First-principles data

WPt4 (I4/m)
functional: EAM (force field)
V/N: 16 Å³ per atom

Ra2Si (Fm-3m), (111) facet, 9.3 Å thin film
functional: DFT-PBEsol
remark: doubtful
work function Φ: 2.0 eV

FeNiGe (P6_3/mmc)
functional: optB88-vdW
remark: not the ground state
density of states within about 0.2 eV of the Fermi energy: 1.016 states/eV per atom
electron spin polarization in an energy window around EF: -57.14 %
highest spin magnetic moment among all atomic sites: 2.270 μ_B

aluminum oxychloride (Pca2_1), 2D sheet, N = 2 layers
functional: DFT (LDA)
ionization energy: 8.1 eV

HfTaSe2Te2 (P2/m), Lu substituting for Hf, 1 in 4
functional: HSE06+D3(BJ)
remark: doubtful: it includes the strain energy of another functional's geometry
energy of substitution: -0.7 eV

Ag4CdGe2S7 (Cc), Br_S (site 6 of 7), site fraction 1/14
functional: DFT-HSE06
calculated largest energy gap near the Fermi level: 0.776 eV
calculated energy gap between occupied and unoccupied states: 0.776 eV
total spin moment ms of the cell: 1 μ_B
highest spin magnetic moment among all atomic sites: 0.220 μ_B

MnRuIrGe (F-43m)
functional: PET-OMat-S (machine-learned potential)
remark: without LO-TO splitting
ω_max(Γ): 242 cm^-1

Mg2NiO3 (P-3m1), (11-20) surface, 7.5 Å film
functional: DFT-PBEsol
work function Φ: 3.7 eV

andalusite (Al2SiO5), Ni_Al (6-fold site), site fraction 1/8
functional: DFT-r2SCAN
total spin moment ms of the cell: 1 μ_B
highest spin magnetic moment among all atomic sites: 0.908 μ_B

Sc4SbS3 (P63/mmc), Mn substituting for Sb, 1 in 6
functional: HISS
density of states within about 0.4 eV of the Fermi energy: 0.363 states/eV per atom
electron spin polarization in an energy window around EF: 0.29 %
total spin moment ms of the cell: 4.59 μ_B
highest spin magnetic moment among all atomic sites: 4.804 μ_B

Co2PtNi4 (Imm2)
functional: DFT-PBEsol
B0: 238 GPa

Ga6NP3As2 (Pm), P_i⁰, 24-atom supercell, elemental reference states
functional: DFT-HSE06
defect formation enthalpy ΔHf: 1.5 eV